Simulation summary

[PBEsol+D3(BJ)] rhombohedral Ca2NF(11-20) [R-3m], film thickness 7.1 Å: electron affinity χ = 1.96 eV
[DFT (PBE)] trigonal CrTiSe2(10-10) [P-3m1], film thickness 12.7 Å: net spin moment = 0.99 μB/atom